{"compound": "Sn-terminated titanium tin carbide (0001) (211 MAX structure)–sodium(110) interface", "method": "r2SCAN+rVV10", "reversible work per unit area to separate the interface into two free surfaces [J/m²]": 1.39, "W_adh (upper limit 2 × metal surface energy) [J/m²]": 0.526, "contact angle (CA) [°]": 0, "interface distance d_int [Å]": 2.61}
{"compound": "Pnma Ni2Si(101) on P63/mmc Ru(10-10), fit 4", "method": "r2SCAN+rVV10", "work per unit area to separate the interface into two free surfaces [J/m²]": 4.88, "shortest interfacial contact distance [Å]": 2.35, "work function difference (film minus the substrate) [eV]": 0.119}
{"compound": "Cs2HgO2(101) covered by In6WO12(11-20), coincidence cell 2", "method": "r2SCAN+rVV10", "work per unit area to separate the interface into two free surfaces [J/m²]": 1.22, "shortest interfacial contact distance [Å]": 2.10, "interface dipole (ID) [eV]": 2.65}
{"compound": "zinc telluride (110) covered by Sr3SiO(100)", "method": "r2SCAN+rVV10", "work per unit area to separate the interface into two free surfaces [J/m²]": 1.24, "shortest interfacial contact distance [Å]": 2.22, "interface dipole (ID) [eV]": -2.09}